First-principles data

1. Tb2SbO2 [I4/mmm]: r²SCAN shear modulus 37 GPa, Young's modulus 97 GPa
2. tetragonal palladium indium phosphide (Pd5InP) [P4/mmm]: r²SCAN spin polarisation of the current, negative for the minority spin 0.00 %, lowest plasma frequency of any direction 3.15 eV, highest plasma frequency of any direction 3.83 eV, resistivity times mean free path 29.9 10⁻¹⁶ Ω m², resistivity times mean free path, along the best axis 22.4 10⁻¹⁶ Ω m², resistivity times mean free path, along the worst axis 36.0 10⁻¹⁶ Ω m²
3. NaSc2S3 [P63/mmc]: r²SCAN least plasma energy over polarisations 1.00 eV, ratio of the second-greatest to the greatest of the three principal plasma energies 1, share of sunlight that a flat surface absorbs 67 %, transmittance of daylight through a film 10 nm thick 88 %, plasmonic quality −ε1/ε2 at 633 nm 0.00, reflectance at 633 nm 7 %
4. rhombohedral lithium ruthenium fluoride (LiRuF6) [R-3], (01-12) facet: r²SCAN ionization energy 9.09 eV
5. orthorhombic titanium molybdenum boride (TiMoB2) [Amm2]: r²SCAN volume 10.2 Å³/atom
6. orthorhombic Ca-Pt-Ag compound Ca2Pt2Ag [Immm]: r²SCAN density 8.92 g/cm³, energy above competing phases -32 meV/atom, cohesive energy 4.50 eV/atom, states at Fermi level 0.31 per eV per atom
7. breyite (CaSiO3) [P-1]: HSE06 computed band gap 6.65 eV
8. inverse Heusler Fe2CoSi [F-43m], (1 1 0) facet: r²SCAN surface energy 2.31 J/m2
9. monoclinic barium indium oxide (Ba6In2O) [P21/c]: r²SCAN (remark: without scattering by electrons or spins; metallic, and in good metals electrons carry most of the heat; the lattice part leaves out scattering by electrons, so may be too high) lattice thermal conductivity along a at 300 K by the Boltzmann equation in r2SCAN 0.36 W/(m K), lattice thermal conductivity along b at 300 K by the Boltzmann equation in r2SCAN 0.34 W/(m K), lattice thermal conductivity along c at 300 K by the Boltzmann equation in r2SCAN 0.33 W/(m K), mean lattice thermal conductivity with one isotope of each element at 300 K by the Boltzmann equation in r2SCAN 0.34 W/(m K), lattice thermal conductivity in its best direction at 300 K by the Boltzmann equation in r2SCAN 0.36 W/(m K)
10. tetragonal Al2GeTe [I-42d]: AMSET without the carriers' screening of phonons (r2SCAN's bands fitted to HSE06's, with spin-orbit coupling) mobility of holes at 900 K by AMSET 37 cm²/(V s), peak power factor with holes at 900 K by AMSET 41.6 μW/(cm K²), Seebeck coefficient with 10¹⁹ holes per cm³ at 900 K by AMSET 455 μV/K, peak figure of merit with holes at 900 K for an assumed lattice 1.48, mobility of holes at 900 K by AMSET along the second-best axis 39 cm²/(V s), rate at which polar phonons scatter holes in the pure crystal at 900 K 69.7 per ps
11. cubic yttrium niobium oxide (Y3NbO) [Pm-3m]: Meep, on r2SCAN wire grid's extinction ratio at 193 nm 16.6 dB, wire grid's transmittance at 193 nm 26 %
12. tetragonal Ti-Co-Ga compound TiCoGa5 [P4/mmm]: r²SCAN ratio of the second-greatest to the greatest of the three principal plasma energies 1, share of sunlight that a flat surface absorbs 46 %, transmittance of daylight through a film 200 nm thick 0.00 %, plasmonic quality −ε1/ε2 at 555 nm 0.00, reflectance at 555 nm 49 %, contrast of the reflectance between polarisations at 555 nm 12 points
13. Ag2HgSiSe4 [I-42m]: HSE06 net magnetic moment 0.00 μB/atom
14. trigonal CrSnAsO6 [P-31c]: r2SCAN+U shear modulus 127 GPa, Young's modulus 320 GPa
15. orthorhombic lanthanum aluminum telluride (La3AlTe6) [Cmc21]: r2SCAN+rVV10 shear modulus 18 GPa, Young's modulus 47 GPa
16. ZnAl2GeN4 [I-42m]: r2SCAN's bands fitted to HSE06's (with spin-orbit coupling) band gap of the bands used, in HSE06 with spin-orbit coupling 4.22 eV
17. orthorhombic Ta3O7F [Cmmm]: r2SCANh (remark: without LO-TO splitting) highest zone-center phonon frequency 1007 cm-1
18. La3ZnCrS7 [P63]: r²SCAN bulk modulus 55 GPa
19. Ag3Sb [Pmmn]: G0W0@r2SCAN lifetime of electrons at 2 eV by G0W0 14.0 fs, inelastic mean free path of electrons at 2 eV by G0W0 11.7 nm, inelastic mean free path of electrons at 5 eV by G0W0 2.8 nm, lifetime of holes at 2 eV by G0W0 11.0 fs, inelastic mean free path of holes at 2 eV by G0W0 8.3 nm
20. Y2GaAs [Cmcm], (111) surface: r²SCAN surface energy 0.95 J/m2
21. monoclinic scandium zirconium nitride (ScZr5N6) [C2/m]: isotropic Eliashberg theory in r2SCAN superconducting temperature by isotropic Eliashberg theory 7.4 K
22. orthorhombic ordered Mg0.5Zn0.5S [Pna21], temperature: 300, grain: 20: Boltzmann equation in r2SCAN mean lattice thermal conductivity at 300 K by the Boltzmann equation in r2SCAN 12.61 W/(m K), lattice thermal conductivity in its worst direction at 300 K by the Boltzmann equation in r2SCAN 11.72 W/(m K), ratio of the best direction's lattice thermal conductivity to the worst's at 300 K by the Boltzmann equation in r2SCAN 1.17, mean width of the phonons, as a share of their frequency, at 300 K by the Boltzmann equation in r2SCAN 1.04 %, share of the lattice thermal conductivity that is tunnelling between modes at 300 K by the Boltzmann equation in r2SCAN 1.34 %, mean lattice thermal conductivity in r2SCAN at 300 K in grains of 20 nm 2.87 W/(m K)
23. monoclinic ordered Sr0.25Ca0.75O [C2/m]: r²SCAN computed band gap 4.06 eV
24. CuHg2AlTe4 [I-4], temperature: 300: r2SCAN+rVV10 lattice thermal conductivity along c at 300 K by the Boltzmann equation in r2SCAN 1.25 W/(m K)